Computed values

With HISS, we obtain for the (100) surface of Fr2SnI4 (space group I4/mmm) (15.3 Å film) a computed minimum vertical band gap of 1.919 eV.
With GGA-PBEsol, we obtain for La4PSeS2 (space group I-4m2, No. 119) a volume per atom of 25.7 Å³ per atom.
Calculations on the (001) facet of Zr3NbN3 (space group Cmcm, No. 63) (9.2 Å film) with r²SCAN yield an average nearest-neighbor distance ⟨dNN⟩ of 2.187 angstrom, a distance between the top and bottom atomic planes of the slab of 7.062 angstrom and a separation of the closest pair of atoms of 2.123 angstrom.
With GGA-PBEsol, we obtain for Ag3PdZn2Si4 (space group C2) an electronic DOS in a window of about ±0.4 eV centered on the Fermi energy of 0.305 states/eV per atom, a G_VRH of 30.59 GPa, an E_Hill of 83.56 GPa, a highest Gamma-point phonon wavenumber of the calculated cell of 430.3 cm⁻¹, a Hill-averaged Poisson ratio of 0.366 and a polycrystalline longitudinal sound velocity of 4.685 km s⁻¹.